When spinel HgAl₂S₄ is calculated with r2SCAN+rVV10, the bulk modulus B0 is 91 GPa.
When Ge₂MoO₆ (space group No. 14) is calculated with r2SCAN+U, the bulk modulus B0 is 247 GPa.
When WRe2Fe2CoP3 (space group Pnma) is calculated with r2SCAN meta-GGA, the bulk modulus B0 is 303 GPa.
When Ti₂Cu₂GeSi (space group No. 31) is calculated with r2SCAN meta-GGA, the bulk modulus B0 is 154 GPa.
We ran GGA-PBEsol on Ti₁₀Ga₃PbSnC₆ (space group No. 156) and found that its bulk modulus B0 is 141 GPa.
When Al4Ge9SiO26 (space group P-1) is calculated with r2SCAN+rVV10, the bulk modulus B0 is 260 GPa.
When Y₃O₄F (space group No. 12) is calculated with r2SCAN meta-GGA, the bulk modulus B0 is 136 GPa.
We ran r2SCAN meta-GGA on SrLuCuS₃ (space group No. 63) and found that its bulk modulus B0 is 63 GPa.
When In₁₇NbMo₂TcO₃₆ (space group No. 1) is calculated with r2SCAN meta-GGA, the bulk modulus B0 is 171 GPa.
When Hg₃Bi₂Sb₂ (space group No. 166) is calculated with r2SCAN+D4, the bulk modulus B0 is 27 GPa.
When ZrPtAu₂ (space group No. 59) is calculated with r2SCAN meta-GGA, the bulk modulus B0 is 178 GPa.
We ran r2SCAN meta-GGA on δ-tungsten monocarbide and found that its bulk modulus B0 is 404 GPa. In the lab, it shows a bulk modulus of 443 GPa (α-WC).